According to LAK on r2SCAN geometries, Si-site-doped SiGe (F-43m) with 2.2×10²⁰ B atoms per cm³ (0.926% of that sublattice) (ordered alloy, periodic array of neutral dopants, at the undoped r2SCAN lattice, no spin-orbit coupling) (remark: the same calculation in HSE06 missed its lab check) has a plasma effective mass of holes (undoped host, rigid bands, same carrier density) of 0.304 mₑ and an unscreened plasma frequency ħω_p (rigid-band model of the undoped host, same hole density) of 0.991 eV.
According to LAK on r2SCAN geometries, Si (Fd-3m) with Sb on 3.12% of the Si sites (1.5×10²¹ cm⁻³) (periodic array of neutral dopants, at the undoped r2SCAN lattice, no spin-orbit coupling) (remark: the same calculation in HSE06 missed its lab check) has an electron effective mass from the plasma frequency (undoped host, rigid bands, same n) of 0.388 mₑ and an unscreened ħω_p (undoped host, rigid bands, same electron concentration) of 2.35 eV.